Calculated properties

compound; case; theory; remark; result
bare Ir(111); band of the Mo-Cl stretch of Cl bonded to Mo (one mode per cell) at the reacting site after the step MoOCl4 → MoOCl3* + Cl*, 1.0 nm² cell; PBEsol; "not checked against measurements; the product may have lower forms"; integrated IR absorption intensity per cell, polarised along the surface normal 25 km/mol
AlN(10-10) fully covered with Al–OH and N–H groups (one adsorbate per top-layer Al or N); "band of the bend of NH bonded to three Al (the lower in wavenumber of 2 such; one mode per cell) at the reacting site before the step O-H* + HfCl4 → O-HfCl3* + HCl, cell area 0.9 nm²"; PBEsol; "not checked against measurements; rough, from few k-points"; infrared intensity per cell, sum of the two in-plane polarizations 300 km/mol
β-Si3N4(10-10) with 4.5 NH2 and 4.5 NH per nm²; "band of the rock of NH2 bonded to Si (the lower in wavenumber of 2 such; one mode per cell) at the reacting site after the step N-H* + Hf(NMe2)4 → N-Hf(NMe2)3* + HNMe2, 1.3 nm² cell"; PBEsol; "not checked against measurements; the product may have lower forms"; integrated IR absorption intensity per cell, polarised along the surface normal 2.5 km/mol
hydroxylated (-111) surface of monoclinic HfO₂ with 2.3 terminal OH/nm² and 2.3 bridging OH/nm²; band of the Mo-O stretch of OH bonded to Hf and Mo (one mode per cell) at the reacting site after the step O-MoF5* + H2O → O-MoF4(OH)* + HF (earlier: MoF6 binds at O-H and loses F as HF), cell area 1.3 nm²; PBEsol; "not checked against measurements; other bonds also changed, which the equation doesn't show; the product may have lower forms"; integrated IR absorption intensity per cell, polarised along the surface normal 1.3 km/mol
(101) surface of α-cristobalite SiO₂ with 4.9 Q³ silanols/nm²; "band of the Hf-O stretch of OH bonded to Hf (mixed with the bend of OH bonded to Hf; the 3rd highest in wavenumber of 3 such; 2 modes per cell) at the reacting site before the step Hf-O-H* + ZnEt2 → Hf-O-ZnEt* + C2H6 (earlier: HfCl4 binds at O-H and loses Cl as HCl, then H2O replaces the grafted group's Cl with OH, releasing HCl (three times)), cell area 1.6 nm²"; PBEsol; "not checked against measurements; rough, from few k-points"; infrared intensity per cell, sum of the two in-plane polarizations 420 km/mol
half a monolayer of O in threefold-hollow sites on Mo(110), 2×1; "band of the C-H stretch of CH3 bonded to N (the higher in wavenumber of 2 such; one mode per cell) at the reacting site after the step SiMe3(NMe2) → SiMe3* + NMe2*, cell area 1.1 nm²"; rev-vdW-DF2; "not checked against measurements; the product may have lower forms"; integrated IR absorption intensity per cell, polarised along the surface normal 16 km/mol
amorphous InGaZnO4 with 6.9 OH per nm²; band of the O-H stretch of hydrogen-bonded OH bonded to Ga and In (one mode per cell) at the reacting site before the step O-SiH3* + H2O → O-SiH2(OH)* + H2 (earlier: SiH3(NiPr2) binds at O-H and loses NiPr2 as HNiPr2), 1.2 nm² cell; rev-vdW-DF2; "not checked against measurements; one small patch, and a learned potential made the glass"; integrated IR absorption intensity per cell, polarised along the surface normal 8.2 km/mol
bare ruthenium (0001) substrate; "band of the symmetric Ta-Cl stretch of Cl bonded to Ru and Ta (mixed with the Ru-Cl stretch of Cl bonded to Ru and Ta; one mode per cell) at the reacting site after the step TaCl5 → TaCl4* + Cl*, cell area 1.0 nm²"; r²SCAN+rVV10; "not checked against measurements; the product may have lower forms"; integrated IR absorption intensity per cell, polarised along the surface normal 0.4 km/mol
bare cobalt (0001) substrate; band of the symmetric Co-O stretch of O bonded to two Co and Mo (one mode per cell) at the reacting site after the step MoO2Cl2 → MoO2Cl* + Cl*, cell area 0.8 nm²; r²SCAN+rVV10; "not checked against measurements; the product may have lower forms"; integrated IR absorption intensity per cell, polarised along the surface normal 1.4 km/mol
otherwise H-covered Si(110); band of the bend of GeH bonded to Ge and two Si (2 modes per cell) at the reacting site after the step BH3(g) → BH2* + H* (at two bonded surface atoms (bare Ge and bare Ge)), 1.3 nm² cell; r²SCAN+rVV10; "not checked against measurements; the product may have lower forms"; integrated IR absorption intensity per cell, polarised along the surface normal 0.0 km/mol
bare hexagonal La2O3(0001); "band of the antisymmetric deformation of CH3 bonded to N (mixed with the umbrella of CH3 bonded to N; 4 modes per cell) at the reacting site after the step SiMe3(NMe2) → SiMe3* + NMe2*, 1.2 nm² cell"; r²SCAN+rVV10; "not checked against measurements; the product may have lower forms"; integrated IR absorption intensity per cell, polarised along the surface normal 0.9 km/mol
Ge(100)-(2×1), with one OH and one H on each dimer, and every OH on the same side of the row; "band of the C-C stretch of CH3 bonded to C (mixed with the N-C stretch of CH3 bonded to N; the highest in wavenumber of 3 such; one mode per cell) at the reacting site after the step O-H* + Hf(NEtMe)4 → O-Hf(NEtMe)3* + HNEtMe, 1.3 nm² cell"; r²SCAN+rVV10; "not checked against measurements; the product may have lower forms"; integrated IR absorption intensity per cell, polarised along the surface normal 1.7 km/mol